First-principles data

- ordered Sn0.25Si0.25Ge0.5 (Pmm2, No. 25), at p = 1.5 GPa: DFT (LDA) calculated band gap 0.0 eV